Calculated properties

Calculations on cubic Laves phase Al2La with mBEEF yield a DOS near EF (about ±0.2 eV) of 0.572 states/eV per atom.